Calculated properties

At the r²SCAN on r²SCAN+rVV10 geometries level, a C atom (in C3H6O2; bonded to 2 H and 2 C) of reacted EtCOOH (turned into C4H9O2 (with CH3 from the slab, on Si)) on α-cristobalite SiO2(101) with 2.4 OSiMe3 and 2.4 OH per nm² (coverage 0.61 per nm²) (remark: one of several forms of this termination; other products may be lower) shows a Bader atomic charge q(C) in the electronic ground state of 0.04 e, a Q_Bader of C (final state, incl. core-hole charge) of -1.08 e and a Bader electrons gained by the adsorbate upon core-hole creation (overestimates the charge transfer) of 0.22. According to r²SCAN on r²SCAN+rVV10 geometries, a C atom (in C6H18N3Ti; bonded to 3 H and N; C-N 1.46 Å; one of 5 alike) of the adsorbed product of the step Ti(NMe2)4 → Ti(NMe2)3* + NMe2* on Ru(0001) (clean surface) (surface concentration Γ = 0.99 nm⁻²) (remark: the product may have lower forms) has a Bader atomic charge q(C) in the electronic ground state of 0.33 e, a Q_Bader of C (final state, incl. core-hole charge) of -0.79 e, a Bader electrons gained by the adsorbate upon core-hole creation (overestimates the charge transfer) of 0.62 and a highest minus lowest initial-state C 1s core-level shift (CLS) among like atoms of 0.18 eV. At the r²SCAN on r²SCAN+rVV10 geometries level, a C atom (in C6H16NSi; bonded to 3 H and C; one of 4 alike) of reacted SiH3(NiPr2) (split into C6H16NSi (on O) and H (on Mo)) on O-covered Mo(110) (0.50 ML, threefold sites, 2×1) (surface concentration Γ = 0.89 nm⁻²) (remark: other products may be lower) shows a Bader atomic charge q(C) in the electronic ground state of -0.03 e and a highest minus lowest initial-state C 1s core-level shift (CLS) among like atoms of 0.09 eV. At the r²SCAN on r²SCAN+rVV10 geometries level, a C atom (in CH3O; bonded to 3 H and O) of reacted HCHO (turned into CH3O (with H from the slab, on Si)) on Si(100)-(2×1), with one H on each dimer atom (coverage 0.85 per nm²) (remark: other products may be lower) shows a Bader atomic charge q(C) in the electronic ground state of 0.51 e, a Q_Bader of C (final state, incl. core-hole charge) of -0.59 e and a Bader electrons gained by the adsorbate upon core-hole creation (overestimates the charge transfer) of 0.18. According to r²SCAN on r²SCAN+rVV10 geometries, a C atom (bonded to 2 H, C and Al; C-C 1.54 Å, C-Al 2.00 Å) of intact adsorbed AlEt3 on pristine (0001) facet of α-phase Al2O3 (surface concentration Γ = 0.73 nm⁻²) (remark: at best metastable, as a reacted form is lower) has a Bader atomic charge q(C) in the electronic ground state of -0.59 e, a Q_Bader of C (final state, incl. core-hole charge) of -1.28 e and a Bader electrons gained by the adsorbate upon core-hole creation (overestimates the charge transfer) of 0.11. At the r²SCAN on r²SCAN+rVV10 geometries level, a C atom (in C8H25N4Sn; bonded to 3 H and N; one of 8 alike) of reacted Sn(NMe2)4 (turned into C8H25N4Sn (with H from the slab, on Hf and O)) on hydroxylated monoclinic HfO2(-111), with 2.3 terminal OH and 2.3 bridging OH per nm² (coverage 0.76 per nm²) (remark: other products may be lower) shows a Bader atomic charge q(C) in the electronic ground state of 0.29 e, a Q_Bader of C (final state, incl. core-hole charge) of -0.79 e, a Bader electrons gained by the adsorbate upon core-hole creation (overestimates the charge transfer) of 0.15 and a highest minus lowest initial-state C 1s core-level shift (CLS) among like atoms of 0.78 eV.